Calculated properties

formula, symmetry, system, theory, remark, result, experiment
"bare α-quartz SiO2(0001), closed by siloxane bridges", -, "band of the antisymmetric C-H stretch of CH3 bonded to N (the 2nd highest in wavenumber of 4 such; one mode per cell) at the reacting site after the step Hf(NEtMe)4 → Hf(NEtMe)3* + NEtMe*, 1.4 nm² cell", r2SCAN+rVV10, the product may have lower forms, mean length of the stretching bonds 1.086 Å; Cartesian force constant between the bond's two atoms (along the bond) 31.4 eV/Å², -
ZrBeSi, P63/mmc, -, r2SCAN meta-GGA, -, lattice constant a 3.729 Å; lattice constant c 7.238 Å, "a = 3.71, c = 7.19 Å (filled NiAs type, X-ray diffraction)"
clean AlAs(110), -, "band of the C-C stretch of CH3 bonded to C (mixed with the rock of CH3 bonded to C; one mode per cell) at the reacting site after the step AsH2C(CH3)3(g) → AsHC(CH3)3* + H* (at two bonded surface atoms (bare Al and bare As)), 1.4 nm² cell", DFT (PBEsol), the product may have lower forms, harmonic wavenumber 813 cm-1, -
"clean NiSi(010) (Pnma setting, b the shortest axis)", -, "etch step ClF3(g) → Cl (on 1 Si) + 2 F (each on 1 Si) + F (on 2 Ni) (ClF3 breaking its Cl-F bond), 1.13 nm² cell", r2SCAN+rVV10, "the surface is metastable, as it has a lower form", zero-point correction to the reaction energy (from the separated reactants to the product) 0.03 eV, -
"(2×2)-O/Ru(0001) (0.25 ML, hcp hollow)", -, "Cl atom (in Cl3MoO; bonded to Mo, and to Ru of the surface; one of 2 alike) of reacted MoOCl4 (split into Cl3MoO (on O and Ru) and Cl (on Ru)), coverage 0.99 per nm²", PBEsol ΔSCF on r2SCAN+rVV10 geometries, not checked against measurements; other products may be lower, "core-level Cl 2p3/2 binding-energy shift (relative to Cl bonded to Mo in gaseous MoOCl4, after adding the adsorbate-free surface's work function) -2.09 eV", -
interstitial Cu in amorphous SrTiO3, -, "charge +1, mean over cells' lowest sites", r2SCAN meta-GGA, a learned potential made the glass, Bader charge of Cu 0.58 e; net spin moment 0 μB, -
near-interface O interstitial in the o-HfO2(100)/a-SiO2 stack, -, "1.3 Å into the amorphous SiO2 from interface 1, bonded to 1 O + 1 Si at charge 0, bonded to 1 Hf + 1 Si at charge -2", r2SCAN meta-GGA, one site in one model; the same calculation in HSE06 missed its lab check, effective correlation energy U (charge -1) -0.92 eV, -
ordered Hf0.5Zr0.5O2, Pc, "Mn atom occupying a Hf lattice site, an ordered alloy, in its lowest form at each charge", HSE06 hybrid DFT, the supercell may bias an open shell's anisotropy; not checked against measurements, "change in formation energy at a hydrostatic volume change of -1.5% (charge -1, Fermi level at the valence band top) -40 meV; change in formation energy at a hydrostatic volume change of +1.5% (charge -1, Fermi level at the valence band top) 34 meV; change in formation energy at -2% biaxial strain in the (001) plane (charge -1, Fermi level at the valence band top) -206 meV; change in formation energy at +2% biaxial strain in the (001) plane (charge -1, Fermi level at the valence band top) 124 meV; change in formation energy at -1% strain under uniaxial stress along [100] (charge -1, Fermi level at the valence band top) -30 meV; change in formation energy at +1% strain under uniaxial stress along [100] (charge -1, Fermi level at the valence band top) 23 meV", -
clean RuAl(110) slab, -, "Cl atom (bonded to Al and 2 Ru of the surface; one of 2 alike) of reacted SnCl4 (split into Cl2Sn (on Ru) and 2 × Cl (on Al and Ru)), coverage 1.00 per nm²", RPBE ΔSCF on r2SCAN+rVV10 geometries, not checked against measurements; other products may be lower, "core-level Cl 2p3/2 binding-energy shift (relative to Cl bonded to Sn in gaseous SnCl4, after adding the adsorbate-free surface's work function) -2.68 eV", -
reaction ScCp2* + AlH(CH3)2Cl* → ScHCp2* + Al(CH3)2Cl* on Al/Sc-terminated Al3Sc(111), -, -, r2SCAN+rVV10//rev-vdW-DF2, "the same calculation in rev-vdW-DF2 missed its lab check; the saddle is only one stage's, and another may be higher; DFT didn't follow the whole path", activation barrier from the separately adsorbed reactants 0.91 eV, -
ZrSi2, Cmcm, -, LAK, not checked against measurements, ballistic conductance per area (across the (111) plane) 0.340 ×10¹⁵ S/m²; ballistic conductance per area (mean over all planes) 0.309 ×10¹⁵ S/m², -
"Si(100)-(2×1), with one F on each dimer atom", -, "etch step (*Ge)SiF3 → *GeF + SiF2(g) (SiF2 leaving; once the site has reacted with 2 F2; Ge in place of three of the site's Si neighbours), 1.18 nm² cell", rev-vdW-DF2//r2SCAN+rVV10, r2SCAN+rVV10 missed its lab check on barriers; a higher saddle may lie on the way; the saddle may be that of another motion, "activation barrier 2.42 eV; reverse barrier (from an intermediate) 0.96 eV; overall barrier (largest rise from any state to a later one, desorption included) 2.88 eV", -
"dissociative (e,2e) reaction of gas-phase ZrCl2I leading to neutral ZrCl2 and the I⁺ ion", -, -, ωB97M-V//ωB97X-D3(BJ), "not checked against measurements; includes a large, rough spin-orbit shift", thermochemical threshold energy at 0 K 14.01 eV, -
gaseous MoCl(CO), -, name: carbonylchloromolybdenum, ωB97M-V//ωB97X-D3(BJ), not checked against measurements, vertical ionization energy 8.35 eV; adiabatic ionization energy 7.93 eV; adiabatic electron affinity 1.29 eV; anion vertical detachment energy 1.64 eV, -
porous low-k organosilicate glass (SiCOH) with two methyl groups per three Si atoms (simulated as Si27C18O45H54), -, "reaction Si-CH3 + H2O → Si-OH + CH4 of one molecule with one Si-CH3 bond, at one 1.84 Å bond picked as typical, with the attacked Si bonded to 3 O and 1 C, and the leaving C to 3 H and 1 Si at angles of 111°, 111° and 112° to the bond", transition-state theory on r2SCAN+rVV10, not checked against measurements; the glass is a bond-switching model; no tunnelling or back reaction, "log10 of the prefactor in s⁻¹ (including the zero-point term, 900 °C) 12.4", -
W, Im-3m, "(320) surface, unreconstructed, vicinal to (110)", r2SCAN+rVV10 on rescaled PBEsol geometries, not checked against measurements, surface energy 4.24 J/m², W (Im-3m): mean surface energy 3 J/m²